Calculated properties

formula, system, theory, remark, initial-state Zn 1s core-level shift (CLS) from the mean Zn binding energy in the defect-free film [eV], change in the atom's initial-state Zn 1s binding energy on introducing the defect [eV]
non-crystalline Ga-Zn oxide of metal composition Ga:Zn = 1:5, "Zn atom (bonded to 4 O; to 5 O without the defect; 2.35 Å from the defect) at an O vacancy (charge 0; the missing O was bonded to 4 Zn; nearest metals Zn at 1.6 Å, Zn at 1.7 Å, Zn at 1.9 Å, Zn at 2.4 Å and Zn at 3.1 Å)", r2SCAN meta-GGA, not checked against measurements; a learned potential made the glass; with the core hole its sign may differ, 0.14, 0.26